GGA-PBE predicts that HfTiGeSi3 [C2] has a minimum first-shell distance around Ge of 2.610 Å and a distance from germanium to the furthest atom in its first coordination sphere of 3.347 Å. DFT-LDA gives Ni2PdPtGe4 [Pm, monoclinic] a minimum first-shell distance around Ge of 2.305 Å and a distance from germanium to the furthest atom in its first coordination sphere of 2.775 Å. GGA-PBE gives Pt3CoGeSi3 [Pm, monoclinic] a minimum first-shell distance around Ge of 2.439 Å and a distance from germanium to the furthest atom in its first coordination sphere of 2.677 Å. DFT-LDA predicts that Ge8Si7C [Cm, monoclinic] has a minimum first-shell distance around Ge of 2.039 Å and a distance from germanium to the furthest atom in its first coordination sphere of 2.458 Å. GGA-PBEsol predicts that Sn5Ge [Cm] has a minimum first-shell distance around Ge of 2.665 Å and a distance from germanium to the furthest atom in its first coordination sphere of 2.718 Å. GGA-PBE gives GeSi2O6 [C222, orthorhombic] (at 6 GPa) (remark: doubtful) a minimum first-shell distance around Ge of 1.728 Å and a distance from germanium to the furthest atom in its first coordination sphere of 1.728 Å. DFT-LDA predicts that NiPdGeSi [Pm, monoclinic] has a minimum first-shell distance around Ge of 2.361 Å and a distance from germanium to the furthest atom in its first coordination sphere of 2.785 Å. GGA-PBE gives Pd2GeBi [Cm, monoclinic] a minimum first-shell distance around Ge of 2.633 Å and a distance from germanium to the furthest atom in its first coordination sphere of 2.934 Å. GGA-PBEsol gives ZrSi5C3Ge3 [Pm, monoclinic] a minimum first-shell distance around Ge of 2.388 Å and a distance from germanium to the furthest atom in its first coordination sphere of 3.022 Å. GGA-PBEsol gives Ti3GeO8 [Pm, monoclinic] a minimum first-shell distance around Ge of 1.754 Å and a distance from germanium to the furthest atom in its first coordination sphere of 1.913 Å. GGA-PBEsol gives MoTiGeSi3 [C2, monoclinic] a minimum first-shell distance around Ge of 2.511 Å and a distance from germanium to the furthest atom in its first coordination sphere of 2.788 Å. GGA-PBE gives SnGe3HfSiN8 [Pm] a minimum first-shell distance around Ge of 1.851 Å and a distance from germanium to the furthest atom in its first coordination sphere of 1.933 Å.